First-principles data

## kagome Sn2Fe3, dilute solid solution of bismuth
r²SCAN results
remark: it replaces Sn
heat of solution at saturation: 0.65 eV
change of volume: 3.5 Å³ per solute atom

## FeTiP (#62), dilute solid solution of tantalum
r²SCAN results
remark: it replaces Ti
heat of solution at saturation: 0.11 eV
change of volume: 0.8 Å³ per solute atom

## HfRhGa (P-62m), dilute Cu solute
r²SCAN results
remark: it replaces Rh
heat of solution at saturation: -0.17 eV
change of volume: -1.4 Å³ per solute atom

## In5RhPr (#123), dilute solid solution of silicon
r²SCAN results
remark: it replaces In
heat of solution at saturation: 0.71 eV
change of volume: -7.2 Å³ per solute atom

## Ti3Se4 (#12), dilute solid solution of iron
r²SCAN results
remark: it replaces Ti
heat of solution at saturation: 0.54 eV
change of volume: -2.0 Å³ per solute atom
solute moment: 3.2 μB

## B2 AlCo (#221), dilute solid solution of silicon
r²SCAN results
remark: it replaces Al
heat of solution at saturation: 0.08 eV
change of volume: -2.5 Å³ per solute atom

## PtMg2 (#140), dilute solid solution of silicon
r²SCAN results
remark: it replaces Mg
heat of solution at saturation: 0.87 eV
change of volume: -5.6 Å³ per solute atom

## Pd2YGe2 (#139), dilute solid solution of phosphorus
r²SCAN results
remark: it replaces Ge
heat of solution at saturation: 0.61 eV
change of volume: -4.5 Å³ per solute atom

## CuTiBaAs2 (#119), dilute solid solution of manganese
r²SCAN results
remark: it replaces Ti
heat of solution at saturation: -0.49 eV
change of volume: -0.1 Å³ per solute atom
solute moment: -4.0 μB

## antiperovskite SnSc3C, dilute solid solution of palladium
r²SCAN results
remark: it replaces Sn
heat of solution at saturation: -0.24 eV
change of volume: -3.1 Å³ per solute atom
strongest binding with a neighbouring vacancy: -0.32 eV

## BiGd2O2 (#139), dilute solid solution of silicon
r²SCAN results
remark: it replaces Bi
heat of solution at saturation: 0.97 eV
change of volume: -0.7 Å³ per solute atom

## Co2SrGe2 (#139), dilute solid solution of arsenic
r²SCAN results
remark: it replaces Ge
heat of solution at saturation: 0.40 eV
change of volume: 0.8 Å³ per solute atom